Calculated properties

Task: estimate the CCSD(T)//ωB97X-D3(BJ) result for the gas-phase dissociative ionization e⁻ + AlCl(OH2) → AlCl⁺ + H2O + 2 e⁻ (remark: not checked against measurements).
Answer: thermochemical threshold energy at 0 K 9.52 eV

Q: What does ωB97M-V//ωB97X-D3(BJ) give for the electron-induced loss of a singly charged fluorine cation from gas-phase InH2F leaving neutral InH2 and 2 free electrons (remark: not checked against measurements)?
A: The thermochemical threshold energy at 0 K is 22.52 eV.

Q: What does ωB97M-V//ωB97X-D3(BJ) give for the gas-phase dissociative ionization e⁻ + AuMe(CO) → AuMe + CO⁺ + 2 e⁻ (remark: not checked against measurements)?
A: The thermochemical threshold energy at 0 K is 15.64 eV.

Q: What does B2GP-PLYP-D3(BJ)//ωB97X-D3(BJ) give for the gas-phase dissociative ionization e⁻ + GaMe2Cl → GaMe2⁺ + Cl + 2 e⁻ (remark: not checked against measurements)?
A: The thermochemical threshold energy at 0 K is 10.57 eV.

Q: What does B2GP-PLYP-D3(BJ)//ωB97X-D3(BJ) give for the SiH3O⁻ + Ga DEA channel of gaseous Ga(OSiH3) (remark: not checked against measurements)?
A: The thermochemical threshold energy at 0 K is 1.95 eV.

Task: estimate the PBE0-D3(BJ)//ωB97X-D3(BJ) result for the gas-phase dissociative electron attachment e⁻ + AlCl2(NEtMe) → AlCl2 + NEtMe⁻ (remark: not checked against measurements).
Answer: thermochemical threshold energy at 0 K 3.25 eV

Task: estimate the r2SCAN-D4//ωB97X-D3(BJ) result for the TeH⁺ + NCO + 2e⁻ channel in electron ionization of gas-phase TeH(NCO) (remark: not checked against measurements).
Answer: thermochemical threshold energy at 0 K 11.37 eV

Q: What does ωB97M-V//ωB97X-D3(BJ) give for the gas-phase ion-pair formation e⁻ + TiCpBr → TiBr⁺ + Cp⁻ + e⁻ (remark: not checked against measurements; unsure, as CCSD(T) disagrees)?
A: The thermochemical threshold energy at 0 K is 9.74 eV.

Task: estimate the r2SCAN-D4//ωB97X-D3(BJ) result for the electron-induced loss of a singly charged bromine cation from gas-phase MoOClBr leaving neutral MoOCl and 2 free electrons (remark: not checked against measurements).
Answer: thermochemical threshold energy at 0 K 15.68 eV

Q: What does B2GP-PLYP-D3(BJ)//ωB97X-D3(BJ) give for the gas-phase dissociative electron attachment e⁻ + La(iPr-fmd)2 → La(iPr-fmd) + iPr-fmd⁻ (iPr-fmd: N,N'-diisopropylformamidinato) (remark: not checked against measurements; a ground state's spin is unsure)?
A: The thermochemical threshold energy at 0 K is 2.86 eV.

Task: estimate the B2GP-PLYP-D3(BJ)//ωB97X-D3(BJ) result for the gas-phase ion-pair dissociation e⁻ + AsHBr → AsH⁺ + Br⁻ + e⁻ (remark: not checked against measurements).
Answer: thermochemical threshold energy at 0 K 8.82 eV

Task: estimate the PBE0-D3(BJ)//ωB97X-D3(BJ) result for electron-induced heterolytic cleavage of gas-phase Li(O2CH) into the Li cation and the O2CH anion (remark: not checked against measurements).
Answer: thermochemical threshold energy at 0 K 7.29 eV